1. unmodified copper (111), ordered monolayer of the carboxylic acid C12H24O2 (R-COOH → RCOO* + ½ H2, R = undecyl), 5.21 × 10¹⁴ molecules/cm², 2 per cell: rev-vdW-DF2 N_gauche in the tails 0 per cell, average number of bonds anchoring the adsorbate to the surface 2 per molecule, average adsorbate–substrate bond length d(O–Cu) 2.00 angstrom
2. pristine α-Al₂O₃(0001), ordered monolayer of the thiol C11H22S (R-SH → RS* + H*, R = undec-10-enyl, H* on a surface anion), 3.41 × 10¹⁴ molecules/cm², 2 per cell: rev-vdW-DF2 N_gauche in the tails 0 per cell, average number of bonds anchoring the adsorbate to the surface 1 per molecule, average adsorbate–substrate bond length d(S–Al) 2.21 angstrom
3. adsorbate-free monoclinic HfO₂(-111) surface, ordered monolayer of the thiol C11H22S (R-SH → RS* + H*, R = undec-10-enyl, H* on a surface anion), 2.29 × 10¹⁴ molecules/cm², 1 per cell: rev-vdW-DF2 N_gauche in the tails 0 per cell, average number of bonds anchoring the adsorbate to the surface 2 per molecule, average adsorbate–substrate bond length d(S–Hf) 2.75 angstrom
4. bare anatase TiO2(101), ordered monolayer of the carboxylic acid C19H38O2 (R-COOH → RCOO* + H*, R = octadecyl, H* on a surface anion), 2.58 molecules per nm², 1 per cell: rev-vdW-DF2 N_gauche in the tails 0 per cell, average number of bonds anchoring the adsorbate to the surface 2 per molecule, average adsorbate–substrate bond length d(O–Ti) 2.08 angstrom
5. bare Cu2O(111), ordered monolayer of the carboxylic acid C7H5F9O2 (R-COOH → RCOO* + H*, R = 1H,1H,2H,2H-perfluorohexyl, H* on a surface anion), 1.61 molecules per nm², 1 per cell: rev-vdW-DF2 (remark: a non-stoichiometric surface may be more stable; includes a rearrangement of the surface) N_gauche in the tails 0 per cell, average number of bonds anchoring the adsorbate to the surface 1 per molecule, molecule–substrate bond length d(O–Cu) 1.85 angstrom